{"compound": "CsCl-type CoAl", "method": "HISS", "density of states within about 0.4 eV of the Fermi energy [states/eV per atom]": 0.204}
{"compound": "Ba2SrCa", "space_group": "#99", "system": "neutral barium antisite on the strontium site (Ba_Sr), 32-site supercell", "method": "PBEsol", "density of states within about 0.4 eV of the Fermi energy [states/eV per atom]": 1.388}
{"compound": "W2GeSi3", "space_group": "#71", "method": "r²SCAN", "density of states within about 0.4 eV of the Fermi energy [states/eV per atom]": 0.127}
{"compound": "Ca3Mg2Ga4", "space_group": "#12", "system": "neutral interstitial hydrogen (H_i), 27-site supercell", "method": "HISS", "density of states within about 0.4 eV of the Fermi energy [states/eV per atom]": 0.317}
{"compound": "Ba2TaO4", "space_group": "#139", "method": "HSE06", "density of states within about 0.4 eV of the Fermi energy [states/eV per atom]": 0.264}
{"compound": "Al", "space_group": "#139", "system": "substitutional lead (Pb_Al), site fraction 1/36", "method": "r²SCAN", "density of states within about 0.4 eV of the Fermi energy [states/eV per atom]": 0.393}
{"compound": "TiPt4S3Se7", "space_group": "#156", "system": "substitutional arsenic impurity at the sulfur site (As_S) (site 1 of 3), site fraction 1/9", "method": "r²SCAN+D3(BJ)", "density of states within about 0.4 eV of the Fermi energy [states/eV per atom]": 0.200}
{"compound": "ZrTaO4", "space_group": "#14", "method": "LDA", "density of states within about 0.4 eV of the Fermi energy [states/eV per atom]": 0.465}
{"compound": "Au3CuIn", "space_group": "P21/c", "method": "LDA", "density of states within about 0.4 eV of the Fermi energy [states/eV per atom]": 0.271}
{"compound": "ScPtAu", "space_group": "#107", "system": "neutral gold antisite on the scandium site (Au_Sc), 27-site supercell", "method": "SG4", "density of states within about 0.4 eV of the Fermi energy [states/eV per atom]": 0.455}
{"compound": "MgSc3Fe8", "space_group": "#160", "method": "PBEsol", "density of states within about 0.4 eV of the Fermi energy [states/eV per atom]": 0.905, "spin polarisation of the electronic states near the Fermi level [%]": -2.32, "highest spin moment of any atom [μB]": 1.607}
{"compound": "ZrNi2Zn3", "space_group": "#191", "method": "HSE03", "density of states within about 0.4 eV of the Fermi energy [states/eV per atom]": 0.481}
{"compound": "V5MoSi2", "space_group": "#115", "system": "substitutional titanium impurity at the vanadium site (Ti_V) (site 1 of 2), site fraction 1/20", "method": "r²SCAN", "density of states within about 0.4 eV of the Fermi energy [states/eV per atom]": 1.023}
{"compound": "Sn2TiPtS4Te4", "space_group": "#8", "method": "r²SCAN", "density of states within about 0.4 eV of the Fermi energy [states/eV per atom]": 0.279, "mixing energy relative to SnPtS2Te2 and SnTiS2Te2 in the Imm2 structure [meV per atom]": 3.823}
{"compound": "TiMnRuSn", "space_group": "#216", "system": "substitutional zinc impurity at the manganese site (Zn_Mn), site fraction 1/8", "method": "PBEsol", "density of states within about 0.4 eV of the Fermi energy [states/eV per atom]": 0.724, "spin polarisation of the electronic states near the Fermi level [%]": -39.00, "net spin magnetization integrated over the cell [μB]": 4.955, "highest spin moment of any atom [μB]": 2.864}
{"compound": "Zr3GaN2", "space_group": "P63/mmc", "system": "P substituting for N, 1 in 12", "method": "r²SCAN", "density of states within about 0.4 eV of the Fermi energy [states/eV per atom]": 0.401}
{"compound": "Ni2Ge", "space_group": "#189", "method": "optB86b-vdW", "density of states within about 0.4 eV of the Fermi energy [states/eV per atom]": 0.458}
{"compound": "CaNiCu4", "space_group": "P-6m2", "method": "r²SCAN", "density of states within about 0.4 eV of the Fermi energy [states/eV per atom]": 0.354}
{"compound": "TiTaC2", "space_group": "#99", "system": "substitutional niobium impurity at the tantalum site (Nb_Ta) (site 1 of 3), site fraction 1/12", "method": "HSE06", "density of states within about 0.4 eV of the Fermi energy [states/eV per atom]": 0.220}
{"compound": "Pd2CuAl3", "space_group": "#164", "system": "neutral interstitial oxygen (O_i), 36-site supercell", "method": "N12", "density of states within about 0.4 eV of the Fermi energy [states/eV per atom]": 0.238}
{"compound": "hexagonal MnCoGe", "space_group": "#194", "system": "substitutional palladium impurity at the cobalt site (Pd_Co), site fraction 1/12", "method": "PBEsol", "density of states within about 0.4 eV of the Fermi energy [states/eV per atom]": 0.773, "spin polarisation of the electronic states near the Fermi level [%]": -12.20, "net spin magnetization integrated over the cell [μB]": 34.71, "highest spin moment of any atom [μB]": 2.686}
{"compound": "KLaFe2O6", "space_group": "#123", "method": "HSE06", "density of states within about 0.4 eV of the Fermi energy [states/eV per atom]": 0.084, "spin polarisation of the electronic states near the Fermi level [%]": 99.65, "highest spin moment of any atom [μB]": 3.611}
{"compound": "Ti2MoAl5", "space_group": "#123", "system": "substitutional zirconium impurity at the titanium site (Zr_Ti) (site 2 of 2), site fraction 1/8", "method": "PBEsol", "density of states within about 0.4 eV of the Fermi energy [states/eV per atom]": 0.715}
{"compound": "AlSb", "space_group": "Cmcm", "method": "r²SCAN", "density of states within about 0.4 eV of the Fermi energy [states/eV per atom]": 0.281}
{"compound": "Ca3Ni7SiGe", "space_group": "#160", "method": "TM", "density of states within about 0.4 eV of the Fermi energy [states/eV per atom]": 0.584}
{"compound": "Ti3B2", "space_group": "#127", "method": "HSEsol", "density of states within about 0.4 eV of the Fermi energy [states/eV per atom]": 0.741}
{"compound": "Ti2Pt2SSe7", "space_group": "#156", "system": "neutral sulfur antisite on the selenium site (S_Se) (site 2 of 7), 36-site supercell", "method": "optB88-vdW", "density of states within about 0.4 eV of the Fermi energy [states/eV per atom]": 0.359}
{"compound": "Ni2In3", "space_group": "#164", "method": "OFR2", "density of states within about 0.4 eV of the Fermi energy [states/eV per atom]": 0.345}
{"compound": "γ-Nb5Si3", "system": "substitutional antimony impurity at the niobium site (Sb_Nb) (8-fold site), site fraction 1/20", "method": "HSE12s", "density of states within about 0.4 eV of the Fermi energy [states/eV per atom]": 0.537}
{"compound": "KFeO3", "space_group": "R-3m", "method": "PBEsol", "density of states within about 0.4 eV of the Fermi energy [states/eV per atom]": 0.381}
{"compound": "RuPt4", "space_group": "#87", "system": "neutral vacant platinum site (Va_Pt), 30-site supercell", "method": "r²SCAN", "density of states within about 0.4 eV of the Fermi energy [states/eV per atom]": 1.244}
{"compound": "TiCuAl6", "space_group": "#123", "system": "substitutional tungsten impurity at the titanium site (W_Ti), site fraction 1/4", "method": "PBEsol", "density of states within about 0.4 eV of the Fermi energy [states/eV per atom]": 0.519}